1. Nb in place of one Ni atom 4.0 Å below the ferromagnetic Ni(111) surface: rev-vdW-DF2 height of the niobium atom over the uppermost atoms of the pristine surface -3.95 Å, shift of Nb from its lattice site 0.06 Å, distance between Nb and the closest Ni atom 2.49 Å, q_Bader(Nb) 1.18 e, change in the slab's total magnetization -4.5 μB, largest atomic displacement in the host lattice 0.12 Å
2. reaction Al(acac)(CH3)* → Al(CH3)* + acac* on Al/Cu-terminated θ-CuAl2(101), acac: acetylacetonate: r²SCAN+rVV10//rev-vdW-DF2 (remark: this method puts whole depositions too far uphill) energy of reaction with all species adsorbed separately 0.76 eV
3. aqueous conversion of [Ba(C2H6O7P2)(H2O)7] (tricapped trigonal prismatic, singlet, ligand bound by 2 phosphoryl O, protonated at alcohol O and phosphoryl O ×2) to [Ba(C2H6O7P2)(H2O)5] (dodecahedral, singlet, ligand bound by 1 alcohol OH and 2 phosphoryl O, protonated at coordinated alcohol O and phosphoryl O ×2), balanced by liquid water; ligand, in any protonation state: 1-hydroxyethane-1,1-diphosphonate: ωB97M-V/SMD//B3LYP-D4 with no outer waters (remark: not checked against measurements) standard Gibbs free energy change at 25 °C -15.7 kJ mol⁻¹
4. bare Ta(110), C atom (bonded to O and 2 C, and to Ta of the surface; one of 2 alike) of intact adsorbed hexafluoroacetylacetone (enol), coverage 0.81 per nm²: RPBE ΔSCF on r²SCAN+rVV10 geometries (remark: its lab check passed, but had no case like this) EB(C 1s) (EF = 0, calibrated to one experimental line) 285.83 eV
5. SiC (P63mc), interstitial B at the C core of the basal 90° Shockley partial, 4H polytype, Burgers vector 1/3⟨1-100⟩, line along ⟨11-20⟩, glide plane (0001), core structure: glide set, with the single-period reconstruction, one defect per 12.3 Å of line: r2SCAN meta-GGA nearest-neighbor distance of B at the dislocation core, charge state -1 1.48 Å, Löwdin charge on B at the dislocation core in charge state -1 0.16 e, core-centre distance of the minimum-energy site, charge -1 0.3 Å, percentage excess in Voronoi volume, in the pristine core, at its preferred site in charge state -1 -3.5 %
6. amorphous In-Ga oxide (In:Ga = 3:1), O atom (bonded to 3 In; 3.77 Å from the defect) at an O vacancy holding one H (charge +1; as H on metal; the missing O was bonded to 3 In and 1 Ga; nearest metals In at 2.1 Å, In at 2.1 Å, Ga at 2.4 Å, In at 2.6 Å and In at 3.6 Å): r2SCAN meta-GGA (remark: such values missed their lab check; a learned potential made the glass) ¹⁷O C_Q 4.55 MHz, asymmetry parameter η of the electric field gradient tensor 0.59
7. In-Zn-O in the amorphous phase (In:Zn at. ratio 1:2), O atom (bonded to 1 In and 3 Zn; 3.49 Å from the defect) at interstitial H (charge +1; as a hydroxyl; nearest metals Zn at 2.3 Å, Zn at 2.5 Å, Zn at 2.5 Å, In at 2.6 Å and Zn at 2.7 Å): r2SCAN meta-GGA (remark: such values missed their lab check; a learned potential made the glass) ¹⁷O C_Q -2.12 MHz, asymmetry parameter η of the electric field gradient tensor 0.68
8. polar orthorhombic (Pca21) HfO2 with La on 6.25% of the cation sites and compensating vacancies on 1.56% of the O sites, (111)-oriented film at -2% epitaxial strain, biaxial, one Hf30La2O63 special quasirandom structure, uniform switching in which polar layers become spacers and vice versa: r2SCAN meta-GGA (remark: not checked against measurements) polarization reversal barrier 63.9 meV per formula unit, energy difference between the reversed and initial states at fixed dopant positions 33.2 meV per formula unit, half the switched polarization along c 49.5 μC/cm²
9. MoPt2-type Pt2W: GGA-PBEsol a 2.7607 Å, b 3.9381 Å, cell parameter along the c axis 8.2623 Å
10. HfF4 (-111) surface, reaction Hf* + F* + HNMe2(g) → Hf(NMe2)* + HF(g) at a top Hf atom (originally bonded to 6 F), 1.78 nm² surface cell: HSE06-D3(BJ)//r²SCAN+rVV10 (remark: not checked against measurements) ΔE of ligand uptake 0.68 eV
11. the gas-phase protolysis Pt(CH3)2(cod) + CH3CH(CH3)OH → Pt(CH3CH(CH3)O)(CH3)(cod) + CH4, cod: 1,5-cyclooctadiene: ωB97X-D3(BJ) Pt-O bond length in the first product (bond formed by the reaction) 1.97 Å, Mayer's bond order for the new platinum-oxygen bond in the first-listed product 0.69, q_Pt (Hirshfeld, product 1) 0.44 e, d(H–C) of the new bond in the second product 1.10 Å, Mayer bond order (MBO) of the newly formed H–C bond in the second product 1.00
12. bixbyite indium(III) oxide (No. 206), silicon incorporated on the oxygen sublattice (Si_{O}), 1×10²⁰ cm⁻³ defects in the +4 charge state, Si displaced on relaxation into an interstitial–vacancy-like pair, without phonon–carrier scattering: PBEsol (partly with r²SCAN force constants) + T-matrix and Boltzmann transport (remark: the same calculation in r2SCAN missed its lab check on dopants that give free carriers; the defect's scattering is probably a little low) lattice thermal conductivity κL at 300 K for a boundary mean free path of 20 nm 2.46 W m-1 K-1, lattice thermal conductivity κL at 300 K for a boundary mean free path of 100 nm 3.14 W m-1 K-1, lattice thermal conductivity κL at 300 K for a boundary mean free path of 1000 nm 4.34 W m-1 K-1
13. complex of Rh(C2H5)F5 with Zn(C2H5)F formed when RhF6 and Zn(C2H5)2 exchange ligands in the gas phase, quartet state: ωB97X-D3(BJ) distance between the Zn and F atoms that become bonded in the reaction 1.78 Å, Mayer bond order of the Zn–F bond formed in the reaction 0.81
14. excess boron atom in a-WSi2, averaged over cells, excluding ZPE: PBEsol on rescaled r²SCAN geometries (remark: not checked against measurements; for H in metallic glasses such barriers are mostly above the measured ones; a learned potential made the glass) Q_perm per atom, from α-rhombohedral B 1.76 eV
15. Ga-Zn-O in the amorphous phase (Ga:Zn at. ratio 1:5), Zn atom (bonded to 4 O; 3.91 Å from the defect) at interstitial H (charge -1; as H on metal; nearest metals Zn at 1.6 Å, Zn at 1.7 Å, Zn at 2.4 Å, Zn at 2.4 Å and Zn at 3.0 Å): LAK on r²SCAN geometries (remark: such values missed their lab check; a learned potential made the glass; usually not the lowest form at this charge) zinc-67 quadrupolar coupling C_Q 26.7 MHz
16. A-lanthana, carbon incorporated on the oxygen sublattice (C_{O}), charge 0, spin 1, on the O site with 6 La at a mean 2.73 Å, about C2h symmetry, nucleus: La with 6 O at 2.34 to 2.76 Å and 1 C at 2.79 Å, 2.79 Å from the atom with the most spin, mean of 4 alike: PBEsol on HSE06 geometries Voronoi spin population of the atom 0.048 electrons